First-principles data

Compound; Space group; System; Theory; Result; expt.
Fe5O6; P21/c; -; r2SCAN+U; "calculated absorption onset offset E_onset − E_g 0.01 eV; refractive-index anisotropy at 589 nm 0.731; refractive index at 589 nm 2.37"; -
gamma′-GaSe; R-3m; -; an independent-particle absorption spectrum (r2SCAN, shifted to HSE06's gap); "calculated absorption onset offset E_onset − E_g 0.26 eV; refractive-index anisotropy at 589 nm 0.066; refractive index at 589 nm 2.92"; "GaSe (hexagonal, P-6m2): size of the birefringence = 0.34 (approximate); GaSe (phase not stated): refractive index = 3 (at 514 nm, coarsely rounded value)"
Zn3Ti4Mo3O20; P2/c; gap: own, wavelength: 589, thickness: 500; r²SCAN; "calculated absorption onset offset E_onset − E_g 0.10 eV; calculated Kane energy E_P of the lowest direct interband transition 0.17 eV; refractive index at 589 nm 2.53; refractive-index anisotropy at 589 nm 0.232"; -
GaAl5Te9; Cm; gap: HSE06, wavelength: 589, thickness: 500; an independent-particle absorption spectrum (r2SCAN, shifted to HSE06's gap); "calculated absorption onset offset E_onset − E_g 0.28 eV; refractive index at 589 nm 2.97; refractive-index anisotropy at 589 nm 0.130"; -